Calculated properties

CoAuAgSn2 in P3m1, (11-20) surface, 8.7 Å film by HSE03 => calculated band gap 0.00 eV
Ba2CaRuO6 in Fm-3m by r2SCAN+D3(BJ) (remark: not the ground state) => formation energy -2.48 eV/atom
(001)-oriented zinc molybdenum oxide surface in P2/c, film thickness 4.9 Å by TASK => ionization potential 8.14 eV
(100)-oriented MgH₂OCl₂ surface in Pnma, film thickness 8.8 Å by DFT (r2SCAN) => electron affinity 2.06 eV
Se₄TeO in C2 by rev-vdW-DF2 (remark: doubtful) => volume 25.8 Å³/atom
TaMo₃CN₃ in P3m1 by revTPSS => density of states within about 0.4 eV of the Fermi level 0.334 states/eV per atom
(100)-oriented Co₃Pt₄Ni surface in I4/mmm, film thickness 7.5 Å by DFT (r2SCAN) => mean distance to the nearest neighbour 2.599 Å, distance between the film's outermost nuclei 5.716 Å, shortest distance between two atoms 2.592 Å
Hf2Zr2C3O in R-3m, neutral C vacancy (next to 6 Hf), 32-atom cell, from the pure elements by hybrid DFT (HSE06) (remark: doubtful: it includes the strain energy of another functional's geometry) => formation energy 1.44 eV
(110)-oriented V₅Mo₃ surface in P4/mmm, film thickness 8.5 Å by DFT (PBEsol) => work function 4.72 eV
(110)-oriented MnAu₂Sn₆ surface in Immm, film thickness 11.1 Å by MACE-MPA-0 (machine-learned potential) => surface energy 0.43 J/m2
CaScSe2 in P4/nmm, (100) surface, 6.0 Å film by hybrid DFT (HSE06) (remark: doubtful: it includes the strain energy of another functional's geometry) => surface energy 0.82 J/m2
ZrSe₅ in Cmcm, 2D form, 1L by r2SCAN+D3(BJ) => cleavage energy 0.29 J/m2
(112̄0)-oriented Cd₂Zn₂S₃Te surface in R3m, film thickness 4.0 Å by DFT (PBEsol) => electron affinity 3.49 eV
AcZn2VN4 in I-42m by r2SCAN+SOC => electron effective mass 0.92 m_e
Ruddlesden-Popper Sr₃Mn₂O₇, neutral Sr vacancy (9-fold site), 48 atoms/cell by DFT (r2SCAN) (remark: not the ground state) => mean outward shift of the defect site's first shell of neighbours 0.094 Å, largest shift of a host atom 0.121 Å
Sc₄RuZnGa₂ in R3̄m, Au incorporated on the Ru sublattice, 1 out of 4 by r2SCAN+D3(BJ)-ATM => substitution energy -0.33 eV
V₂Se₃ in Cm by PBEsol+DMFT => calculated band gap 0.00 eV
oxovanadium(V) phosphate in P4/nmm, 2D form, 2-layer slab by HISS => calculated smallest direct gap 4.286 eV, hole mass (harmonic mean over directions) 1.483 m_e
KNaS in P4/nmm, neutral K-on-Na antisite, 24-atom cell, from the pure elements by DFT (r2SCAN) => formation energy 0.59 eV
(101̄0)-oriented YIrBi surface in P6̄2m, film thickness 6.6 Å by hybrid DFT (HSE06) => density of states within about 0.2 eV of the Fermi level 0.465 states/eV per atom
SrAl2S2Se2 in Cccm by DFT (r2SCAN) => hole mass (harmonic mean over directions) 0.785 m_e, shear modulus (Hill average) 22.92 GPa, Young's modulus (Hill average) 57.06 GPa, Poisson's ratio (Hill average) 0.245, longitudinal speed of sound in a polycrystal 4.473 km/s, transverse speed of sound in a polycrystal 2.601 km/s
Cs₂Li₂ZrSe₄ in C222, neutral Li vacancy (site 2 of 2), 36-atom supercell, referenced to the pure elements by hybrid DFT (HSE06) (remark: doubtful: it includes the strain energy of another functional's geometry) => formation energy 3.60 eV
(110)-oriented LaYInGa surface in P4mm, film thickness 5.2 Å by DFT (PBEsol) => calculated band gap 0.00 eV
Sr2Ag4BiSb3 in C222, Si substituting for Sb (4-fold site), 1 in 9 by HSEsol => density of states within about 0.4 eV of the Fermi level 0.225 states/eV per atom